Calculated properties

Calculations on C on Si's site next to interstitial Fe in diamond cubic Si (space group Fd-3m) (net spin 3 μB at charge +1 and 2 μB at charge 0, in a metastable form at charge 0) with r2SCAN (remark: the pair isn't bound at some charges; this method missed its lab check) yield a charge-state transition level (+1/0) referenced to the VBM of 0.48 eV and a charge-state transition level (+1/0) under the CBM of 0.30 eV. With PBEsol on r2SCAN geometries, we obtain for an O vacancy (4.1 Å into the amorphous ZrO2 from the electrode's outer plane; nearest its centre are O at 1.4 Å, Zr at 1.7 Å and O at 1.9 Å) in a stack of amorphous ZrO2 between TiN(001) electrodes with 5.2 more O per nm² (remark: atoms' shifts narrowly missed their lab check; one small model of the interface; includes a wider rearrangement of the stack; atoms move off their sites; a lower structure may be missing) a defect-induced initial-state ΔEB(O 1s) for one atom at a distance of 1.4 Å from the defect center of 0.45 eV, a defect-induced initial-state ΔEB(Zr 3d) for one atom at a distance of 1.7 Å from the defect center of 0.30 eV, a defect-induced initial-state ΔEB(O 1s) for one atom at a distance of 1.9 Å from the defect center of 0.43 eV, a defect-induced initial-state ΔEB(Zr 3d) for one atom at a distance of 2.3 Å from the defect center of -0.42 eV, a defect-induced initial-state ΔEB(O 1s) for one atom at a distance of 2.5 Å from the defect center of 0.11 eV and a defect-induced initial-state ΔEB(Zr 3d) for one atom at a distance of 2.6 Å from the defect center of 0.22 eV. With rev-vdW-DF2, we obtain for solid Ti2(thd)2(OiPr)6 (molecular crystal in P-1, 1 formula unit in the primitive cell, hypothetical structure modelled on the Hf analogue, disorder replaced by one ordered configuration) a crystal density of 1.205 g/cm³ and a lowest Γ-point optical phonon wavenumber of 34 cm-1. Calculations on O interstitial defect in the vicinity of the monoclinic HfO2(001)/a-SiO2 interface (0.3 Å into the monoclinic HfO2 from interface 2, bonded to 2 Si at charge +2, bonded to 2 Si at charge -2) with HSE06 (remark: one site in one model; the defect moves or rebonds away from this site) yield a total spin magnetic moment (q = 0) of 0.00 Bohr magnetons, a minimum bond length at the O atom (O–Si bond), charge state 0 of 1.606 Å and an IAO partial charge on O (charge state 0) of -0.92 e. Calculations on Ti on Ta's site next to a vacancy of Ta in Ta (space group Im-3m) (in the lowest form on its migration path) with PBEsol (remark: a rival form or path lies close; this method missed its lab check) yield a lowest eigenvalue of the elastic dipole tensor (positive for lattice expansion) of -12.1 eV, a second-largest principal component of the elastic dipole tensor (positive if the defect expands the lattice) of -10.9 eV and a P1 (elastic dipole principal values ordered P1 ≥ P2 ≥ P3, positive for dilatation of the crystal) of -10.9 eV. Calculations on the gas-phase ion-pair formation e⁻ + NbPhCl4 → NbPhCl3⁺ + Cl⁻ + e⁻ with PBE0-D3(BJ)//ωB97X-D3(BJ) (remark: not checked against measurements) yield a thermodynamic threshold (T = 0 K) of 6.62 eV. With PBEsol, we obtain for polar orthorhombic (Pca21) Hf0.5Zr0.5O2 ((011) film at +2% biaxial strain, one quasi-random Hf16Zr16O64 cell, uniform polarization reversal with oxygen crossing the cation planes, through Pbcm) (remark: the same calculation in r2SCAN+rVV10 missed its lab check; real films switch at far lower fields) an Ec,int from the path's maximum slope, forward direction of 15.2 MV/cm and an intrinsic switching field from the maximum slope of the energy path, backward of 15.4 MV/cm. Calculations on titanium monoaluminide (space group #123) (L1_0 structure, uniaxial strain normal to (001), lateral lattice fixed) with r2SCAN (remark: run without spin, though a magnetic state lies lower at the highest stress) yield a lowest vibrational frequency of a small supercell strained 3% in tension (rigid translations removed, imaginary shown as negative) of 2.42 THz. Calculations on the band of the rock of CH3 bonded to Si (mixed with the Si-C stretch of CH3 bonded to Si; the 3rd highest in wavenumber of 3 such; one mode per cell) at the reacting site before the step O-H* + HfCl4 → O-HfCl3* + HCl on α-cristobalite SiO2(101) with 2.4 trimethylsilyl-capped oxygen atoms and 2.4 OH groups per nm² (slab model with a cell area of 1.6 nm²) with r2SCAN+rVV10 (remark: not checked against measurements; one of several forms of this termination) yield an infrared band strength per cell for out-of-plane polarisation of 0.2 km/mol. Calculations on a Ga atom (bonded to 4 O; 3.90 Å from the defect) at interstitial H (charge +1; as a hydroxyl; nearest metals Zn at 2.3 Å, Ga at 2.4 Å, Ga at 2.9 Å, Zn at 3.0 Å and Ga at 3.1 Å) in amorphous gallium zinc oxide with an atomic Ga:Zn ratio of 2:1 with r2SCAN (remark: not checked against measurements; a learned potential made the glass; includes a lasting rearrangement of the glass; without the cell's charged background, about 0.2 eV higher per unit of positive charge; with the core hole its sign may differ) yield an initial-state Ga 1s binding energy relative to the average for gallium in the defect-free film of 0.69 eV and an initial-state ΔBE(Ga 1s) vs. the same atom without the defect of 0.07 eV. With rev-vdW-DF2, we obtain for the band of the antisymmetric Ti-Cl stretch of Cl bonded to Ru and Ti (one mode per cell) at the reacting site after the step TiCl3* → TiCl2* + Cl* (earlier: TiCl4 dissociates at its bond to Cl) on clean Ru(0001) (slab model with a cell area of 1.0 nm²) (remark: not checked against measurements; the product may have lower forms) an infrared band strength per cell for out-of-plane polarisation of 0.0 km/mol. With r2SCAN-D4//ωB97X-D3(BJ), we obtain for an intermediate of the gas-phase ligand exchange Mo(CH2CHCH2)Cp(CO)2 + SiH3N(CH3)2 → Mo(N(CH3)2)Cp(CO)2 + SiH3CH2CHCH2 (singlet spin state, has both the bonds the reaction breaks and those it forms, lies off the path) (remark: not checked against measurements) a relative enthalpy at 298 K (vs. separated reactants) of 126.4 kJ/mol. With r2SCAN, we obtain for Os on the N site in AlTiN2 (space group #141) (ordered phase of the alloy) a QTAIM atomic charge q(Os) of -2.00 e, an Os site moment, m(Os) of 0 Bohr magnetons, a trace of the relaxation volume tensor of 20.0 Å^3, a shortest osmium-aluminum distance of 2.20 Å, a shortest osmium-nitrogen distance of 2.21 Å and a shortest osmium-titanium distance of 2.23 Å. Calculations on a PbZr0.5Ti0.5O3(001) thin-film capacitor (polar tetragonal P4mm phase) with O-terminated IrO2(101) electrodes at zero bias (short circuit) (11 cation planes thick, ending in (Zr,Ti)O2, ordered alloy, rutile IrO2 strained to fit the film, abrupt single-domain model) with RPBE on r2SCAN+rVV10 geometries (remark: the same calculation in r2SCAN+rVV10 missed its lab check; the electrode is strained by up to 5.9%; an electrode reconstructed; includes any change in the interface's bonding) yield a ferroelectric modulation of the electron barrier height (polarisation away from minus towards the electrode) of 1.08 eV. With harmonic transition-state theory on r2SCAN+rVV10//rev-vdW-DF2, we obtain for the reaction H2* → 2 H* on Al-terminated Al3Ta(110) precovered with 15.8 Ta per nm² (1.4 nm² cell) (remark: the same calculation in rev-vdW-DF2 missed its lab check on clean surfaces' barriers; an adsorbed state may be short-lived; it may split as it lands) a decadic logarithm of the forward rate coefficient in s⁻¹ at 200 °C of 13.0, a decadic logarithm of the forward rate coefficient in s⁻¹ at 300 °C of 12.9 and a decadic logarithm of the forward rate coefficient in s⁻¹ at 400 °C of 12.8. With transition-state theory on r2SCAN+rVV10, we obtain for the reaction N-H* + Mn(EtCp)2 → N-Mn(EtCp)* + EtCpH (first ligand exchange) on β-Si3N4(0001) with 6.0 NH2 and 6.0 NH per nm² (1.50 nm² cell) (remark: this method missed its lab check on barriers; a higher saddle may lie on the way; a spin crossing wasn't calculated) a lg(k/s⁻¹), adsorbed state → TS, at 100 °C of -4.2, a lg(k/s⁻¹), adsorbed state → TS, at 200 °C of -0.4, a lg(k/s⁻¹), adsorbed state → TS, at 300 °C of 2.1 and a lg(k/s⁻¹), adsorbed state → TS, at 400 °C of 3.8. With optB88-vdW//rev-vdW-DF2, we obtain for the elementary step TaCl5* → TaCl4* + Cl* on the Si-terminated (10-12) surface of TaSi2 at a preadsorbed Si coverage of 11.8 nm⁻² (periodic surface cell of 1.53 square nanometres) (remark: the same calculation in rev-vdW-DF2 missed its lab check on clean surfaces' barriers; a ligand has nearly left the adsorbed molecule) an Ea from the adsorbed reactant of 0.04 eV. Calculations on a surface Hf atom (bonded to 6 O, and to O of the adsorbate; 1.9 Å below the adsorbate-free surface's top heavy atom) beside the adsorbed product of the step O-H* + Ti(OiPr)4 → O-Ti(OiPr)3* + iPrOH on (-111) face of monoclinic-phase HfO2 hydroxylated to 2.3 terminal and 2.3 bridging OH nm⁻² with 2.3 coadsorbed H2O nm⁻² (coverage = 0.76/nm2) with PBEsol ΔSCF on r2SCAN+rVV10 geometries (remark: its lab check passed, but had no case like this; its calibration, in a metal, may not carry over; the product may have lower forms; less sure for a transition metal in a compound) yield a BE(Hf 4f7/2) relative to E_vac of the surface prior to adsorption (single-line experimental calibration) of 20.56 eV. Calculations on Si (Fd-3m) with O on 0.781% of the Si sites (3.9×10²⁰ cm⁻³) (periodic array of neutral dopants, at the undoped r2SCAN lattice, site symmetry mm2, no spin-orbit coupling) with r2SCAN (remark: not checked against measurements) yield a scattering potential of the dopant for conduction electrons (product of cell volume and r.m.s. matrix element, wave vector change 0.58 Å⁻¹, 0.04 eV from the band edge) of 70 eV Å³. With rev-vdW-DF2//r2SCAN+rVV10, we obtain for OH adsorbed on fluorinated bixbyite Y2O3(111), with 9.3 F per nm² (coverage 0.52 per nm², intact) (remark: not checked against measurements; a self-trapped state could be lower; the gap nearly closes, so it's sensitive to the cell and method; one of several forms of this termination; a bond of the surface opens) an energy of adsorption, negative when adsorption is favorable of -1.83 eV. Calculations on an O atom (neighbours Ga at 1.82 Å (which has 4 O), In at 2.12 Å (6 O), In at 2.19 Å (5 O)) in a-In–Ga–Zn–O with cation ratio In:Ga:Zn = 1:2:1 (sample 8, generated by quenching, no defect introduced, smeared by 1 eV, energy axis anchored to the peak position measured for ZnO) with LAK with a full core hole on r2SCAN geometries (remark: such values missed their lab check; a learned potential made the glass) yield an O K-edge onset energy (σ = 0.25 Mb) of 531.97 eV, an O K-edge XAS centroid (528–548 eV) of 538.46 eV, a position of the 1st of 3 absorption peaks at the O K edge of 533.8 eV, a hν at the 2nd of 3 O K-edge absorption maxima of 536.6 eV and an O K-edge XANES peak position (peak 3 of 3) of 545.3 eV. With r2SCAN with semicore states, we obtain for an In atom (bonded to 5 O at 2.14 to 2.25 Å) in amorphous In-Ga-Zn oxide (In:Ga:Zn = 2:1:2) (defect-free, quenched sample 7) (remark: such values missed their lab check, which had only other elements; a learned potential made the glass) a ¹¹⁵In NQCC (C_Q) of 280 MHz. With HSE06, we obtain for Ga on the Zn site adjacent to Li on the Zn site in indium gallium zinc oxide (space group #10) (Ga and Zn ordered in rows, charge +1, spin 1/2, about C1 symmetry, nucleus: O with 1 Ga at 1.92 Å, 1 Li at 2.01 Å and 1 Zn at 2.04 Å, with the most spin) a p-projected spin magnetization within the atom's PAW sphere of 0.678 electrons. With HSE06, we obtain for Mg on the Si site adjacent to Mg on the Si site in 4H-carborundum (space group #186) (hk configuration on the Si sublattice, M = 5 μB (q = +1) and 4 μB (q = 0), metastable geometry in the 0 charge state) (remark: the spin is unsure; such energies were too low in their lab check) a photon energy of vertical emission on electron capture at charge +1, if radiative of 2.60 eV, a vertical absorption energy for exciting an electron from the defect at charge 0 to the conduction band of 3.13 eV and a vertical absorption energy for exciting a valence band electron to the defect at charge +1 of 0.54 eV.